DFT results

A Ga atom (neighbours O at 1.91, 1.92, 2.11 and 2.17 Å; H at 1.54 Å; nearest metal Ga at 2.83 Å; 1.54 Å from the defect) at an O vacancy with one H 2.6 Å away (charge -1; as H on metal; the missing O was bonded to 3 Ga; the metals nearest to the vacant site are Ga at 1.4 Å, Ga at 1.6 Å, Ga at 2.2 Å, Ga at 3.4 Å and Zn at 3.4 Å) in Ga-Zn-O in the amorphous phase (Ga:Zn at. ratio 2:1) was studied in LAK ΔSCF on r2SCAN geometries (remark: not checked against measurements; a learned potential made the glass; metals trap two of the electrons; without the cell's charged background, about 0.2 eV higher per unit of positive charge), where its core-level Ga 2p binding-energy shift (relative to its element's mean in the defect-free film) equals 0.08 eV.
Within HSE06 ΔSCF, a Ga atom (bonded to 5 O at 1.85 to 2.14 Å; 3.0 Å from the defect's centre; 6.2 Å into the amorphous In3GaZn2O8 from the interface) at an O vacancy (charge +2; 6.8 Å into the amorphous In3GaZn2O8 from the interface) in a stack of amorphous Al2O3 on amorphous In3GaZn2O8 (remark: atoms' shifts narrowly missed their lab check; one small model of the interface; includes a wider rearrangement of the stack; an unsure alignment) is found to have a core-level Ga 2p binding-energy shift (relative to the same atom without the defect) of 0.07 eV.
Within LAK ΔSCF on r2SCAN geometries, the nearest metal to an H on metal at interstitial H (charge -1) in In-Ga-Zn oxide (amorphous, 1:2:1 metal atomic ratio) (remark: not checked against measurements; a learned potential made the glass; without the cell's charged background, about 0.2 eV higher per unit of positive charge; most sites include a lasting rearrangement of the glass; most sites probably have a lower form) is found to have a core-level Ga 2p binding-energy shift (relative to its element's mean in the defect-free film, mean over 15 sites where that is Ga) of -0.29 eV, a core-level Ga 2p binding-energy shift (relative to its element's mean in the defect-free film, lowest of 15 sites where that is Ga) of -0.72 eV, a core-level Ga 2p binding-energy shift (relative to its element's mean in the defect-free film, highest of 15 sites where that is Ga) of 0.32 eV, a core-level Ga 2p binding-energy shift (relative to its element's mean in the defect-free film, mean over the 7 sites where it's bonded to 3 O and 1 H) of -0.31 eV, a core-level Ga 2p binding-energy shift (relative to its element's mean in the defect-free film, mean over the 8 sites where it's bonded to 4 O and 1 H) of -0.28 eV and a core-level Zn 2p binding-energy shift (relative to its element's mean in the defect-free film, mean over 12 sites where that is Zn) of -0.04 eV.
Within LAK ΔSCF on r2SCAN geometries, a Ga atom (neighbours O at 1.81, 1.83, 1.91 and 1.95 Å; nearest metal Zn at 2.96 Å; 3.86 Å from the defect) at interstitial H (charge +1; as a hydroxyl; nearest metals Ga at 2.3 Å, Ga at 2.4 Å, Zn at 2.5 Å, Zn at 2.9 Å and Ga at 3.1 Å) in amorphous In-Ga-Zn oxide (In:Ga:Zn = 1:3:2) (remark: not checked against measurements; a learned potential made the glass; includes a lasting rearrangement of the glass; without the cell's charged background, about 0.2 eV higher per unit of positive charge) is found to have a core-level Ga 2p binding-energy shift (relative to its element's mean in the defect-free film) of 0.36 eV.